Calculated properties

| crystal | case | method | remark | result |
|---|---|---|---|---|
| 4H-carborundum | C$_\text{i}$-N$_\text{i}$, 4H polytype, charge +1, Cs symmetry, local vibrational mode: the 3rd highest of 5 | PBEsol at r2SCAN's lattice | - | ω$_{harm}$ 1264 cm-1 |
| β-phase Si$_3$N$_4$(0001) covered by 6.0 OH and 6.0 NH per nm² | reaction O-H* + HfCp2Me2 → O-Hf(C5H5)2Me* + CH4 (HfCp2Me2 = bis(cyclopentadienyl)dimethylhafnium), 1.50 nm² surface unit cell | optB88-vdW//r2SCAN+rVV10 | r2SCAN+rVV10 missed its lab check on barriers; the slab has a lower form | activation energy from the adsorbed state 0.39 eV; saddle-point energy relative to the isolated reactants -0.41 eV |
| amorphous oxide of Ga and Zn in the atomic ratio 1:5 | Zn atom (bonded to 4 O; 4.00 Å from the defect) (the higher in coupling of 2 such) at an O vacancy holding one H (charge -1; as H on metal; the missing O was bonded to 1 Ga and 3 Zn; nearest metals Zn at 1.4 Å, Zn at 1.9 Å, Zn at 2.0 Å, Ga at 2.3 Å and Zn at 3.3 Å) | HSE06 on r2SCAN geometries | such values missed their lab check; a learned potential made the glass; it may ionize in a larger cell; metals trap two of the electrons, and in HSE06 such forms are almost never as stable as charge +1 | C_Q(⁶⁷Zn) 27.6 MHz |
| OH-terminated amorphous HfO$_2$ (6.7 OH nm⁻²) | reaction O-H* + Hf(OtBu)4 → O-Hf(OtBu)3* + tBuOH (Hf(OtBu)4 = tetrakis(tert-butoxo)hafnium) at a full inhibitor layer of (dimethylamino)trimethylsilane (bound by SiMe3(NMe2) + H* → SiC3H9* + C2H7N; 2.5 per nm²), 10 Pa gas pressure, 1.19 nm² cell | transition-state theory on HSE06-D3(BJ)//r2SCAN+rVV10 | not checked against measurements; a surface atom is drawn up, over an unknown barrier; crowded by its periodic images; from a constrained structure, not a true saddle; one patch of a glass that a learned potential made; the top may be a constrained point on the way into the layer; with estimated vibrations | Arrhenius activation energy of the reaction from the adsorbed state at 250 °C 1.43 eV; log10 of the surface reaction rate constant relative to the adsorbed state, k in s⁻¹, T = 250 °C -5.0 |